First-principles data

cyclo[CH(CH2CH3)CH2CH2CH2CH2] adsorbed on Si-terminated IrSi(011) (axes b < a < c) | rev-vdW-DF2 (remark: this method missed its lab check on binding energies) | harmonic-oscillator adsorption free energy at 10 Pa, 200 °C: 0.57 eV | harmonic-oscillator adsorption free energy at 10 Pa, 300 °C: 0.83 eV | harmonic-oscillator adsorption free energy at 10 Pa, 400 °C: 1.08 eV
RhCl(CO)2* on B-precovered Rh(111), 23.8 B nm⁻², slab area 1.01 × 10⁻¹⁴ cm² per cell | rev-vdW-DF2 (remark: the surface itself rearranges; an adsorbed state may be short-lived; it may split as it lands; the layer has a lower arrangement that the search missed) | intra-adsorbate Rh–Cl bond length: 2.78 angstrom
gas-phase reaction SbCl → Sb + Cl | a collision-limit estimate on CCSD(T)//PBE0-D3(BJ) (remark: not checked against measurements) | upper limit of log10 k∞ (k∞ in s⁻¹) at 200 °C: -16.9 | upper limit of log10 k∞ (k∞ in s⁻¹) at 300 °C: -11.4 | upper limit of log10 k∞ (k∞ in s⁻¹) at 400 °C: -7.6
bare W(110), HfCl4 adsorbed on a full inhibitor layer of 1,3-dimethylimidazol-2-ylidene (bound by IMe → C5H7N2* + ½ H2; 3.4 per nm²), 1.48 nm² cell, gas at 10 Pa | transition-state theory on rev-vdW-DF2//r²SCAN+rVV10 (remark: not checked against measurements; with estimated vibrations) | log10 θeq of the intact molecule at 250 °C, neglecting reactions: -9.0
aqueous Ge–O bond hydrolysis in the SiGe oxide cluster model GeF3-OSiH3, model with 3 extra explicit waters, reacting associatively in pure water | r²SCAN-D4/SMD//B3LYP-D4 (remark: this method missed its lab check) | Gibbs free energy barrier at 25 °C (largest rise from the reactants or any preceding minimum): 48.2 kJ mol⁻¹ | log10 k (Eyring, per bond, k in s⁻¹, 25 °C, pure water): 4.4
HfO2 (Pca21), vacancy of O, on the O site with 4 Hf neighbours at a mean 2.18 Å, net spin 0 μB at charge 0 and 1 μB at charge -1 | HSE (remark: such values missed their lab check) | energy released on relaxing charge state 0 from the equilibrium geometry of charge state -1 to its own: 0.87 eV | S (q = 0, from the q = -1 geometry): 26 | effective phonon energy at charge 0, 0/-1 configuration coordinate: 26 meV | energy released on relaxing charge state -1 from the equilibrium geometry of charge state 0 to its own: 0.76 eV | S (q = -1, from the q = 0 geometry): 22 | effective phonon energy at charge -1, 0/-1 configuration coordinate: 25 meV
orthorhombic (Pca2_1) Hf0.5Zr0.5O2(001) ferroelectric capacitor with Ti-terminated TiN(111) electrodes at zero bias, 8 cation planes thick, ordered alloy, rock-salt TiN strained to fit the film, abrupt single-domain model, polarization counted from cubic fluorite, with 1 O removed for each outermost cation at its top interface, polarized away from the top interface | spin-polarized r²SCAN+rVV10 on geometries relaxed without spin (remark: the same calculation in HSE06 missed its lab check; the film became distorted at an interface) | Schottky barrier for electrons ΦBn (P away from the contact): 1.07 eV | n-type Schottky barrier with polarisation pointing towards the interface: 0.50 eV | hole Schottky barrier height with polarization pointing away from the interface: 3.51 eV | EF − EV at the interface that the polarisation points towards: 4.08 eV
AlN(0001) with 75% of the surface Al atoms bearing NH2 and 25% bearing NH3, (cyclopentadienyl)trimethoxohafnium adsorbed, 1.00 nm² of surface per supercell | transition-state theory on HSE06-D3(BJ)//r²SCAN+rVV10 (remark: not checked against measurements; the polar slab has an unscreened field) | 150 °C rate constant for desorption as the intact molecule, as log10(k/s⁻¹): 12.3
a free-standing (111) film of 5 cation layers cut from cubic P-43m ZrO2, at -3% biaxial strain, bare, held to its symmetry | r²SCAN+rVV10 (remark: the same calculation in HSE06 missed its lab check; keeps its phase only while its symmetry is held; the k-mesh can miss a band edge) | IP (bulk VBM, P⁺ surface): 7.32 eV | ionization energy from the bulk VBM at the negative polar surface: 7.82 eV
regular Si-N bond near the interface of nitrided SiO2 on 4H-SiC(11-20), 0.8 Å into the 4H-SiC from interface 1, total charge 0, reaction: among the atoms of Si-N + HF, a step that breaks F-H and forms Si-F and N-H | HSE06 + transition-state theory with a kT/h prefactor (remark: one path at one site in one model; a more direct path may be much lower; not checked against measurements) | lg(kf/s⁻¹), ZPE-corrected, at 125 °C: -5.6 | lg(kf/s⁻¹), ZPE-corrected, at 400 °C: 2.2 | log10 of the ZPE-corrected reverse rate constant in s⁻¹ at 125 °C: 1.0 | log10 of the ZPE-corrected reverse rate constant in s⁻¹ at 400 °C: 6.1
P_Mo defect 4.6 Å beneath the Si-terminated hexagonal MoSi2(10-11) surface | RPBE on rescaled rev-vdW-DF2 geometries (remark: the same calculation in rev-vdW-DF2 missed its lab check on pure metals) | reaction energy of P-for-Mo substitution by PH3 gas, with 3/2 H2(g) and solid Mo as by-products: 4.35 eV
diamond-cubic Ge (Fd-3m), B on Ge's site next to interstitial F, at the measured lattice, charge 0, atom: Ge with 1 F at 1.97 Å and 3 Ge at 2.42 to 2.43 Å, 2.0 Å from the defect | HSE06 ΔSCF on r²SCAN geometries (remark: such values missed their lab check; one k-point can split like atoms by about 0.3 eV) | Ge 2p core-level binding energy shift from the defect-free crystal: 0.92 eV
gas-phase reaction Ta(CF3)F4 → Ta(CF3)F3 + F | r²SCAN-D4//PBE0-D3(BJ) | BDE at 298 K: 585.0 kJ mol⁻¹
bare Mo(110), reaction [C2H5O]* + HfCl4 → Cl* + [C2H5O]HfCl3 at a full inhibitor layer of ethanol (bound by EtOH → C2H5O* + ½ H2; 5.9 per nm²), 1.54 nm² cell | rev-vdW-DF2//r²SCAN+rVV10 (remark: not checked against measurements) | ΔE, separated reactants → adsorbed products: -1.22 eV
amorphous In-Ga-Zn oxide (In:Ga:Zn = 3:2:1), O atom (bonded to 3 In; to 3 In and 1 Zn without the defect; 3.59 Å from the defect) at interstitial H (charge -1; as a hydroxyl; nearest metals Zn at 2.3 Å, Ga at 2.5 Å, In at 2.7 Å, In at 2.7 Å and In at 2.7 Å) | r²SCAN (remark: such values missed their lab check; a learned potential made the glass; it may ionize in a larger cell; metals trap two of the electrons, and in HSE06 such forms are almost never as stable as charge +1; includes a lasting rearrangement of the glass) | NQCC C_Q for ¹⁷O: 4.26 MHz | electric field gradient asymmetry parameter: 0.70
4H-silicon carbide, interstitial Fe atom, most stable geometry for each charge state | DD-r²SCAN (remark: not checked against measurements) | algebraically smallest eigenvalue of Pij, the elastic dipole tensor, in the 0 charge state (positive if the crystal expands): 12.1 eV | second-largest principal component of the elastic dipole tensor for charge state 0 (positive if the defect expands the lattice): 15.2 eV | largest principal value of the elastic dipole tensor in charge state 0 (positive for lattice expansion): 15.2 eV
gas-phase dissociative electron attachment e⁻ + Cu(nacnac)(NH3) → Cu(NH3) + nacnac⁻, nacnac: N,N'-dimethyl-2,4-pentanediiminato | B2GP-PLYP-D3(BJ)//ωB97X-D3(BJ) (remark: not checked against measurements) | thermochemical threshold Eth(0 K): 2.20 eV
polar orthorhombic (Pca21) Hf0.5Zr0.5O2 with Mg on 3.12% of the cation sites and compensating vacancies on 1.56% of the O sites, (111) film at +3% biaxial strain, one quasi-random Zr16Hf15MgO63 cell, uniform polarization reversal with oxygen crossing the cation planes, through Pbcm | r²SCAN (remark: the same calculation in r2SCAN+rVV10 missed its lab check; real films switch at far lower fields) | intrinsic coercive field for forward switching, from the steepest slope of the energy path: 17.2 MV/cm | intrinsic coercive field from max. dE/dP along the path, backward switching: 16.9 MV/cm
a-Ta2O5 slab with 4.7 surface OH per nm², reaction O-[C3H9Si]* + Hf(NMe2)4 → O-Hf(NMe2)3* + [C3H9Si]NMe2 (Hf(NMe2)4 = tetrakis(dimethylamido)hafnium) at a full inhibitor layer of (dimethylamino)trimethylsilane (bound by SiMe3(NMe2) + H* → SiC3H9* + C2H7N; 3.9 per nm²), less one molecule per cell,, 1.27 nm² of surface per supercell | optB88-vdW//r²SCAN+rVV10 (remark: not checked against measurements; one patch of a glass that a learned potential made; the slab has a lower form) | ΔE, separated reactants → adsorbed products: -0.18 eV | reaction energy from the separated reactants to the separated products: -0.54 eV
gas-phase reaction SbH2Me → SbH2 + Me | a collision-limit estimate on ωB97M-V//PBE0-D3(BJ) (remark: not checked against measurements) | upper limit of log10 k∞ (k∞ in s⁻¹) at 200 °C: -8.6 | upper limit of log10 k∞ (k∞ in s⁻¹) at 300 °C: -4.0 | upper limit of log10 k∞ (k∞ in s⁻¹) at 400 °C: -0.8
dissociation of adsorbed SiH3SiHSiH3 into adsorbed SiH3SiH and SiH3 on the Si-terminated C54 TiSi2(111) surface | rev-vdW-DF2 (remark: this method missed its lab check; the saddle has no imaginary mode on a rigid slab) | Ea from the adsorbed reactant: 0.22 eV
a-InGaZnO (In:Ga:Zn = 2:2:1), metal atom (of those within 4 Å) whose 1s level changes most at interstitial H (charge +1) | HSE06 on r²SCAN geometries (remark: such values missed their lab check, which had only other elements; a learned potential made the glass; some sites include a lasting rearrangement of the glass) | average absolute ¹¹⁵In quadrupole coupling constant C_Q over 11 sites occupied by In: 256 MHz | minimum magnitude of the ¹¹⁵In quadrupolar coupling constant C_Q over 11 In sites: 119 MHz | magnitude of the ¹¹⁵In NQCC C_Q, highest of 11 In-occupied sites: 396 MHz | SD (1σ) of abs(C_Q) for ¹¹⁵In over 11 In sites: 100 MHz | average absolute ¹¹⁵In quadrupole coupling constant C_Q for the 7 sites where In is bonded to 5 O: 263 MHz | average absolute ¹¹⁵In quadrupole coupling constant C_Q for the 4 sites where In is bonded to 6 O: 244 MHz
wurtzite GaN doped with 16.7% Y on the cation sites, Ga40Y8N48 SQS (one configuration), (0001) film strained biaxially by +3%, homogeneous +P to -P or reverse switching through the layered hexagonal structure | r²SCAN (remark: not checked against measurements) | switching barrier Eb: 325.0 meV per formula unit | ΔE between final and initial polarization states, E_final − E_initial, with dopants kept on their original sites: 0.1 meV per formula unit
aqueous conversion of [Zn(C3H4N2)(OH)(H2O)3]⁺ (trigonal bipyramidal, singlet, ligand bound by 1 ring N, protonated at ring N) to [Zn(C3H3N2)(H2O)5]⁺ (octahedral, singlet, ligand bound by 1 ring N), balanced by liquid water; ligand, in any protonation state: imidazole | PBE0-D3(BJ)/SMD//B3LYP-D4 with no outer waters (remark: not checked against measurements) | change in standard Gibbs free energy at 25 °C: 23.0 kJ mol⁻¹
amorphous InGaZnO4 (a-InGaZnO4), Zn atom (bonded to 4 O; 3.59 Å from the defect) at interstitial H (charge -1; as H on metal; nearest metals Zn at 1.6 Å, Ga at 1.9 Å, Zn at 2.7 Å, Zn at 3.0 Å and Zn at 3.6 Å) | LAK on r²SCAN geometries (remark: such values missed their lab check; a learned potential made the glass; usually not the lowest form at this charge) | ⁶⁷Zn NMR quadrupolar coupling parameter C_Q: 20.9 MHz
clean copper (111) surface, reaction SiMe3(NEt2) → C7H18NSi* + H* (by C-H scission; SiMe3(NEt2) = (diethylamino)trimethylsilane), 0.88 nm² of surface per supercell | r²SCAN+rVV10 (remark: this method missed its lab check on barriers) | surface reaction barrier starting from the adsorbed state: 0.67 eV | saddle-point energy relative to the isolated reactants: -0.23 eV
gas-phase dissociative ionization e⁻ + MgCp(SMe) → MgCp + SMe⁺ + 2 e⁻ | B2GP-PLYP-D3(BJ)//ωB97X-D3(BJ) (remark: not checked against measurements) | thermochemical threshold Eth(0 K): 12.36 eV
Ga–P hydrolysis (cluster: Ga(OH)2(H2O)-PH2, model for: GaP, reagent and solvent: water), extra explicit H2O: 2, medium: pure water, reaction: hydrolysis | ωB97M-V/SMD//B3LYP-D4 (remark: this method missed its lab check; in ωB97M-V/SMD it lies below a neighboring minimum, so is no barrier from that side; includes the metal's uptake of water; the metal may hold too few waters) | Gibbs energy of the Ga–P cleavage transition state (TS2) at 25 °C measured from the reactants at infinite separation: 10.1 kJ mol⁻¹
non-crystalline Si4O5N2, reaction Si-O + NH3 → Si-NH2 + H-O of one molecule with one Si-O bond, one bond chosen as representative, 1.61 Å long, coordination 3 O + 1 N at the attacked Si and 2 Si at the leaving O, angle at that O 149° | PBE0-D3(BJ) on r²SCAN+rVV10 geometries (remark: barely checked against measurements; a learned potential made the glass; probably about 0.2 eV too low, to judge by coupled cluster on molecules) | saddle-point energy (isolated molecule + pristine glass taken as zero): 2.64 eV | reaction barrier measured from the molecule's most stable state beside the bond: 2.39 eV
a-InGaZnO (In:Ga:Zn = 4:2:3), O atom (bonded to 4 In; 3.99 Å from the defect) at an O vacancy holding one H (charge +1; as H on metal; the missing O was bonded to 3 In and 1 Zn; nearest metals In at 2.1 Å, In at 2.3 Å, Zn at 2.3 Å, In at 2.4 Å and Zn at 3.2 Å) | r²SCAN (remark: not checked against measurements; a learned potential made the glass; without the cell's charged background, about 0.2 eV higher per unit of positive charge; with the core hole its sign may differ) | initial-state O 1s core-level shift (CLS) from the mean O binding energy in the defect-free film: -0.10 eV | defect-induced initial-state shift in the O 1s binding energy of the same atom: 0.06 eV
TiN(111) with a full monolayer of O at the next-layer N lattice sites and 1/3 ML H bonded to O, reaction Ru(tmm)(CO)3 → Ru(tmm)(CO)2* + CO (Ru(tmm)(CO)3 = tricarbonyl(trimethylenemethane)ruthenium) at a full inhibitor layer of trimethoxy(propyl)silane (bound by Si(nPr)(OMe)3 + H* → SiC5H13O2* + CH4O; 1.8 per nm²), less one molecule per cell,, 1.62 nm² supercell, gas pressure 10 Pa | transition-state theory on rev-vdW-DF2//r²SCAN+rVV10 (remark: not checked against measurements; a spectator ligand has slipped on or left its metal; from a constrained structure, not a true saddle; other bonds change too; the top may be a constrained point on the way into the layer; with estimated vibrations) | base-10 logarithm of the per-site net rate in s⁻¹ at 150 °C, assuming no competing reactions: -18.9 | base-10 logarithm of the per-site net rate in s⁻¹ at 250 °C, assuming no competing reactions: -15.3 | base-10 logarithm of the per-site net rate in s⁻¹ at 350 °C, assuming no competing reactions: -12.9
reaction RuCp(CO)* → Ru(Cp)* + CO* on Ru(10-15) | RPBE//rev-vdW-DF2 | Ea from the adsorbed reactant: 0.25 eV